the C6H6/Mo(111) adsorption system was studied in RPBE//rev-vdW-DF2 (remark: the same calculation in rev-vdW-DF2 missed its lab check on binding energies), where its adsorption Gibbs free energy ΔG_ads(T, p) at T = 200 °C and p = 10 Pa, harmonic approximation equals 0.71 eV, its adsorption Gibbs free energy ΔG_ads(T, p) at T = 300 °C and p = 10 Pa, harmonic approximation equals 0.96 eV and its adsorption Gibbs free energy ΔG_ads(T, p) at T = 400 °C and p = 10 Pa, harmonic approximation equals 1.21 eV.